First-principles data

Calculations on Mg₃Si₄O₁₀(OH)₂ (space group P1̄) with r²SCAN+rVV10 yield an electrons per atom (filled shells, H 1s) of 0.3, a band centre from the valence band top (filled shells, H 1s) of -5.02 eV, an electrons per atom (filled shells, Si 3p) of 0.9, a band centre from the valence band top (filled shells, Si 3p) of -4.33 eV, an electrons per atom (filled shells, O 2p) of 5.3 and a band centre from the valence band top (filled shells, O 2p) of -2.35 eV.
Calculations on TiV3Ru4 (space group Pmmm) with DFT-r2SCAN yield an electrons per atom (filled shells, Ti 3d) of 2.8, a band centre from the Fermi level (filled shells, Ti 3d) of -3.05 eV, an electrons per atom (filled shells, V 3d) of 3.8, a band centre from the Fermi level (filled shells, V 3d) of -2.68 eV, an electrons per atom (filled shells, Ru 4d) of 7.3 and a band centre from the Fermi level (filled shells, Ru 4d) of -3.48 eV.
With DFT-r2SCAN, we obtain for Ni₃Pd (space group I4/mmm) an electrons per atom (filled shells, Ni 3d) of 8.8, a band centre from the Fermi level (filled shells, Ni 3d) of -2.17 eV, an electrons per atom (filled shells, Pd 4d) of 9.3 and a band centre from the Fermi level (filled shells, Pd 4d) of -3.78 eV.
Calculations on MnPt₉In₂ (space group P4/mmm) with DFT-r2SCAN yield an electrons per atom (filled shells, Mn 3d) of 5.5, a band centre from the Fermi level (filled shells, Mn 3d) of -2.82 eV, an electrons per atom (filled shells, Pt 5d) of 9.0, a band centre from the Fermi level (filled shells, Pt 5d) of -3.25 eV, an electrons per atom (filled shells, In 5s) of 1.2 and a band centre from the Fermi level (filled shells, In 5s) of -6.48 eV.
Calculations on KCeON (space group R3m) with DFT-r2SCAN yield an electrons per atom (filled shells, K 3p) of 5.9, a band centre from the valence band top (filled shells, K 3p) of -13.75 eV, an electrons per atom (filled shells, Ce 5d) of 1.7, a band centre from the valence band top (filled shells, Ce 5d) of -2.19 eV, an electrons per atom (filled shells, Ce 4f) of 1.0 and a band centre from the valence band top (filled shells, Ce 4f) of -0.74 eV.
Calculations on Cu₆AuZn₅ (space group Immm) with DFT-r2SCAN yield an electrons per atom (filled shells, Cu 3d) of 9.8, a band centre from the Fermi level (filled shells, Cu 3d) of -3.26 eV, an electrons per atom (filled shells, Au 5d) of 9.7, a band centre from the Fermi level (filled shells, Au 5d) of -5.22 eV, an electrons per atom (filled shells, Zn 3d) of 10 and a band centre from the Fermi level (filled shells, Zn 3d) of -7.74 eV.
With r²SCAN+rVV10, we obtain for RbCu₂Br₂Cl (space group Cmcm) an electrons per atom (filled shells, Cl 3p) of 5.6 and a band centre from the valence band top (filled shells, Cl 3p) of -4.62 eV.
With DFT-r2SCAN, we obtain for LaNi2Ge3 (space group I4/mmm) an electrons per atom (filled shells, La 5d) of 2.3, a band centre from the Fermi level (filled shells, La 5d) of -2.84 eV, an electrons per atom (filled shells, La 4f) of 0.2, a band centre from the Fermi level (filled shells, La 4f) of -1.92 eV, an electrons per atom (filled shells, Ni 3d) of 8.9 and a band centre from the Fermi level (filled shells, Ni 3d) of -2.02 eV.
With DFT-r2SCAN, we obtain for ordered Zr₂Se₂.₅S₀.₅ (space group C2/m) an electrons per atom (filled shells, Zr 4d) of 3.0, a band centre from the Fermi level (filled shells, Zr 4d) of -3.47 eV, an electrons per atom (filled shells, Se 4p) of 4.5, a band centre from the Fermi level (filled shells, Se 4p) of -3.39 eV, an electrons per atom (filled shells, S 3p) of 4.4 and a band centre from the Fermi level (filled shells, S 3p) of -6.51 eV.
Calculations on Rb₃ThPu₂Te₆ (space group C2/m) with r²SCAN+rVV10 yield an electrons per atom (filled shells, Pu 5f) of 5.5, a band centre from the Fermi level (filled shells, Pu 5f) of -0.87 eV, an electrons per atom (filled shells, Te 5s) of 1.7, a band centre from the Fermi level (filled shells, Te 5s) of -11.42 eV, an electrons per atom (filled shells, Te 5p) of 4.7 and a band centre from the Fermi level (filled shells, Te 5p) of -3.07 eV.
With DFT-r2SCAN, we obtain for Au₆InO₈Cl (space group Fm3̄m) an electrons per atom (filled shells, O 2p) of 4.9, a band centre from the Fermi level (filled shells, O 2p) of -5.60 eV, an electrons per atom (filled shells, Cl 3p) of 5.7 and a band centre from the Fermi level (filled shells, Cl 3p) of -1.93 eV.
With DFT-r2SCAN, we obtain for Hf₂Pd₂Zn₃ (space group C2/m) an electrons per atom (filled shells, Hf 5d) of 3.3, a band centre from the Fermi level (filled shells, Hf 5d) of -2.33 eV, an electrons per atom (filled shells, Pd 4d) of 9.3, a band centre from the Fermi level (filled shells, Pd 4d) of -3.96 eV, an electrons per atom (filled shells, Zn 3d) of 9.9 and a band centre from the Fermi level (filled shells, Zn 3d) of -7.49 eV.
With r²SCAN+U, we obtain for TiTa₃(PO₄)₆ (space group P1) an electrons per atom (filled shells, O 2p) of 4.9 and a band centre from the valence band top (filled shells, O 2p) of -5.92 eV.
Calculations on Sc₂RhIrAl₄ (space group Amm2) with DFT-r2SCAN yield an electrons per atom (filled shells, Sc 3d) of 1.7, a band centre from the Fermi level (filled shells, Sc 3d) of -2.14 eV, an electrons per atom (filled shells, Rh 4d) of 8.5, a band centre from the Fermi level (filled shells, Rh 4d) of -2.93 eV, an electrons per atom (filled shells, Ir 5d) of 8.2 and a band centre from the Fermi level (filled shells, Ir 5d) of -3.12 eV.
With r²SCAN+U, we obtain for Tl₂NpI₂Cl₄ (space group I4/mmm) an electrons per atom (filled shells, I 5p) of 5.2, a band centre from the valence band top (filled shells, I 5p) of -1.06 eV, an electrons per atom (filled shells, Cl 3p) of 5.3 and a band centre from the valence band top (filled shells, Cl 3p) of -2.02 eV.
With DFT-r2SCAN, we obtain for Ge₂As₂O₇ (space group P1̄) an electrons per atom (filled shells, Ge 4s) of 0.6, a band centre from the valence band top (filled shells, Ge 4s) of -7.98 eV, an electrons per atom (filled shells, Ge 4p) of 1.0, a band centre from the valence band top (filled shells, Ge 4p) of -4.64 eV, an electrons per atom (filled shells, As 4s) of 1.4 and a band centre from the valence band top (filled shells, As 4s) of -6.47 eV.